We ran r2SCAN+rVV10 on La₃As₄ (space group I4/mmm, #139) and found that its enthalpy of formation is -1.35 eV per atom.

When MgBe10C4N2 (space group R-3m) is calculated with diffusion Monte Carlo on cohesion (with LDA's fixed nodes, against r2SCAN), the diffusion Monte Carlo correction to the cohesive energy is -0.26 eV per atom.

When HfVFeC (space group I4mm, #107) is calculated with r²SCAN, the V/N is 13.0 Å³ per atom.

When Sc2Rh5AlB2 (space group P4/mmm) is calculated with r²SCAN, the net magnetization is 0.00 μB per atom.